Computed values

## transition state in the aqueous oxidation of the Si-Ge bond of Si(GeH3)3-GeH3 (a cluster model of SiGe) by peracetic acid with HF, 3 further explicit waters, etchant at 1 mol/L, its parts already together, one-step oxidation; at this point: Si-O forms, Ge-O forms, Si-Ge breaks, O-O breaks and 3 H transfers
ωB97M-V/SMD//B3LYP-D4 results
Si-Ge Wiberg bond order (bond to the leaving group): 0.80
intrinsic atomic orbital charge on the central Si: 0.35 e
intrinsic atomic orbital charge on the leaving Ge: 0.22 e
Si-O Wiberg bond order (forming bond): 0.39

## single Zr atom adsorbed at a close-packed step of Ni(100)
RPBE results
remark: the same calculation in r2SCAN+rVV10 missed its lab check on barriers; the adatom is metastable, as it's lower once it enters or rearranges the surface
hopping barrier on the upper terrace: 0.591 eV
hopping barrier along the step's foot: 0.297 eV
barrier for descending the step by a hop, from its upper edge: 1.272 eV
Ehrlich-Schwoebel barrier by a hop (descent saddle less terrace saddle): 0.874 eV
barrier for descending the step by exchange, from its upper edge: 0.467 eV
Ehrlich-Schwoebel barrier by exchange (descent saddle less terrace saddle): 0.069 eV

## 5-atom Mg cluster on the hydroxylated m-HfO2 (-111) surface, with terminal and bridging OH coverages of 2.3 and 2.3 nm⁻², unreacted on the surface
rev-vdW-DF2 results
remark: the same calculation in r2SCAN+rVV10 missed its lab check
energy of the heaped or upright form less the flat-lying form: 0.14 eV

## ZrSiO4 (I4_1/amd, #141), P atom occupying a Si lattice site, spin state with total moment 1 μB for defect charge 0 and 0 μB for defect charge -1, metastable form of the defect at charge 0
HISS results
remark: one charge is never the lowest (negative U); it has rearranged away from the named sites; a lower electronic state was found; such values missed their lab check
relaxation energy (charge 0, from the geometry of charge -1): 3.09 eV
relaxation energy (charge -1, from the geometry of charge 0): 2.43 eV

## amorphous In-Ga-Zn oxide (In:Ga:Zn = 1:3:6), Ga atom (with a share of the trapped electrons; neighbours O at 1.85, 1.88 and 1.90 Å; nearest metal Zn at 2.38 Å; 2.46 Å from the defect) at an O vacancy holding one H (charge -1; as H on metal; the missing O was bonded to 2 Ga and 1 Zn; nearest metals Ga at 1.7 Å, Zn at 1.9 Å, Ga at 2.5 Å, Zn at 3.2 Å and Ga at 3.3 Å)
LAK ΔSCF on r2SCAN geometries results
remark: not checked against measurements; a learned potential made the glass; it may ionize in a larger cell; metals trap two of the electrons, and in HSE06 such forms are almost never as stable as charge +1; without the cell's charged background, about 0.2 eV higher per unit of positive charge
core-level Ga 2p binding-energy shift (relative to its element's mean in the defect-free film): -1.08 eV

## amorphous gallium zinc oxide with an atomic Ga:Zn ratio of 1:1, O atom (neighbours Ga at 1.84 Å (which has 4 O), Ga at 1.85 Å (3 O), Ga at 1.89 Å (5 O); 3.17 Å from the defect) at an O vacancy holding one H (charge 0; as H on metal; the missing O was bonded to 2 Ga and 1 Zn; nearest metals Ga at 1.7 Å, Ga at 1.9 Å, Zn at 2.3 Å, Zn at 3.0 Å and Zn at 3.3 Å)
HSE06 on r2SCAN geometries results
remark: a learned potential made the glass; it may ionize in a larger cell; this form is never the stable one in HSE06
net s spin on the atom (in its PAW sphere): 0.011 electrons
net p spin on the atom (in its PAW sphere): 0.039 electrons

## heavily doped Ge (Fd-3m) with Se substituting for 1.56% of the host atoms (6.8×10²⁰ cm⁻³), host at its undoped r2SCAN lattice constants, with an ordered array of neutral impurities
r2SCAN results
mean linear lattice strain if the cell were freed: 0.288 %
linear lattice strain per dopant density: 4.22 Å³

## reaction Co(iPr-amd)2* → Co(CH3CH(CH2)NC(CH3)NCH(CH3)CH3)(iPr-amd)* + H* on Co/Si-terminated CoSi(100) precovered with 3.8 I per nm², 1.56 nm² cell, iPr-amd: N,N'-diisopropylacetamidinate
harmonic transition-state theory on RPBE//rev-vdW-DF2 results
remark: the barrier may be too high, as the path starts above the reactants' lowest state; the search may have missed a lower arrangement of the layer; any barrier to entering the layer is left out; may be too fast, as any rise to the separated fragments isn't counted; may be bound too weakly, as this method favours another spin
log10 of the reaction probability per collision from the gas (300 °C, if the layer doesn't block it): -26.0

## perovskite BaZrO3 with 6 Zr replaced by Sn in a supercell of 8 formula units, 1 SQS cell, stress = 0
PBEsol results
remark: not checked against measurements
energy relative to 0.25 perovskite BaZrO3 + 0.75 perovskite BaSnO3: -61.1 meV per formula unit

## HfZrO4 (Pc, #7), Sc–vacancy defect pair (Sc_Hf–Va_O), O site, CN = 2 Hf + 1 Zr, ⟨d⟩ = 2.11 Å, M = 1 μB (q = 0) and 0 μB (q = -1), metastable geometry for q = -1
DD-r2SCAN results
remark: the host also self-traps holes; such values missed their lab check
vertical emission energy if radiative (hole capture at charge -1): 3.96 eV
vertical photoionization energy (hole release from charge 0): 5.75 eV

## cleavage of the Hf–O bond by aqueous F⁻ in the Hf(OH)3-OHf(OH)3 cluster model of HfO2, with 4 extra explicit water molecules and 1 M etchant, route where the new group first attaches to the metal
r2SCAN-D4/SMD//B3LYP-D4 results
remark: this method missed its lab check; includes the metal's uptake of water; the metal may hold too few waters; forms with a further bridge, which can be much lower, were left out
Gibbs energy of the reactant complex relative to the separated reactants (25 °C): -98.8 kJ/mol
Gibbs energy of the first transition state relative to the separated reactants (Hf-F forms, 25 °C): -71.0 kJ/mol
Gibbs energy of the intermediate relative to the separated reactants (with the bond whole and a new group other than water on the metal, 25 °C): -137.5 kJ/mol
Gibbs energy of the second transition state relative to the separated reactants (Hf-O breaks, 25 °C): -86.1 kJ/mol
Gibbs energy of the product complex relative to the separated reactants (25 °C): -121.5 kJ/mol

## aqueous reaction Si(NH2)F2-NHSiH3 + F⁻ + NH4⁺ (Si–N cleavage, silicon nitride cluster model), associative mechanism, 3 additional explicit waters, preformed etchant complex at 1 mol/L
ωB97M-V/SMD//B3LYP-D4 results
remark: this method missed its lab check
electronic energy of the fourth transition state relative to the separated reactants (H transfer): -95.9 kJ/mol
electronic energy of the fourth intermediate relative to the separated reactants (adduct): -123.1 kJ/mol
electronic energy of the fifth transition state relative to the separated reactants (Si-N breaks): -90.1 kJ/mol
electronic energy of the product complex relative to the separated reactants: -143.2 kJ/mol

## N on O's site near the interface of amorphous HfO2 on amorphous In3GaZn2O8, 6.4 Å into the amorphous In3GaZn2O8 from interface 1, at a site bonded to 1 Ga + 2 In + 1 Zn, Fermi level at the VBM of amorphous In3GaZn2O8, against N2 molecules and O2 molecules
HSE06 results
remark: one site in one model; includes a wider rearrangement of the stack; not converged with the cell's size; its depth differs with its charge; not checked against measurements
formation energy (charge +5): -2.73 eV
formation energy (charge +4): -1.65 eV

## hydroxylated α-Al2O3(0001) with a bridging OH density of 15.3 nm⁻², band of the scissor of CH2 bonded to C and Ru (one mode per cell) at the reacting site after the step Ru(dmbd)(CO)3 → Ru(dmbd)(CO)2* + CO (dmbd = 2,3-dimethylbutadiene), simulation cell of 1.4 nm²
PBEsol results
remark: not checked against measurements; the product may have lower forms
infrared intensity (per cell, field normal to the surface): 6.6 km/mol

## Ga vacancy near the Al2O3/As-terminated In0.5Ga0.5As(001) interface, 2.4 Å into the In0.5Ga0.5As from interface 1, the upper As-terminated (001) face of In0.5Ga0.5As against Al2O3, at a site bonded to 4 As, Fermi level at the VBM of In0.5Ga0.5As, against α-Ga
HISS results
remark: one site in one model; includes a wider rearrangement of the stack; the carrier is trapped on other atoms nearby; not converged with the cell's size; a hybrid's energy for a metal is a doubtful reference; not checked against measurements
formation energy (charge -2): 3.43 eV

## carbon at the coincidence-lattice interface between the (111) face of Ir and the (001) face of TiN, 1 solute per 1.02 nm², 16:11 surface unit cell match, twist angle 4.3°, TiN strain 3.6% and 0.3%
r2SCAN results
remark: this method missed its lab check; an idealized interface, with no sites tried inside the TiN
Rice-Wang change in the work of separation per solute atom (negative if embrittling) (solute on the Ir fracture surface): -0.02 eV
change in the work of separation per area (solute on the Ir fracture surface): 0.00 J/m²